According to r²SCAN+rVV10, the etch step (*Si)SiCl3 + HCl(g) → *SiH + SiCl4(g) (HCl breaking the last Si-Si back bond; once the site has reacted with 2 HCl) on (2×1) Si(100) with Cl on every dimer atom, one each (1.18 nm² cell) (remark: includes the strain of a crowded layer; other bonds change too) has a length of the new Si-H bond in the product of 1.48 Å.